Mg2SiSeS3 [No. 1] by PET-OMAD-S (machine-learned potential) -> bulk modulus K 36 GPa
C54 RuAl2 by LDA -> bulk modulus K 189 GPa
CaPbS2 [No. 12] by PBEsol -> bulk modulus K 60 GPa
Ag2ZnGa [No. 65] by BEEF-vdW -> bulk modulus K 62 GPa